crystal, space group, functional, remark, calculated band gap [eV]
trigonal Ba3As2, P-3m1, WC, doubtful: the gap is so narrow that the bands may be crossed or inverted, 0.11